## free-standing (-111) slab of monoclinic (P21/c) Hf0.5Zr0.5O2 with 6 cation layers, alternate hafnium and zirconium planes, bare faces, 2 samarium in place of hafnium and 1 oxygen vacancy per 44 Å² cell, dopants in the second cation layer
r2SCAN+rVV10 results
remark: not checked against measurements; includes a move of the O vacancy to the surface
solution energy of Sm taking up bixbyite Sm2O3 and giving off monoclinic HfO2: 0.259 eV per Sm
dopant-induced shift in the vacuum-level step ΔE_vac (dopant side minus far side): -0.24 eV

## a free-standing (001) film of 6 cation layers cut from monoclinic (P21/c) ZrO2, 2×1 cell, bare, doped with 2 Sm for Zr and 1 O vacancy per 54 Å² cell, dopants in the second cation layer
r2SCAN on r2SCAN+rVV10 geometries results
remark: not checked against measurements; includes a lasting rearrangement of the host
solution energy of Sm taking up bixbyite Sm2O3 and giving off monoclinic ZrO2: -0.183 eV per Sm
dopant-induced shift in the vacuum-level step ΔE_vac (dopant side minus far side): -0.52 eV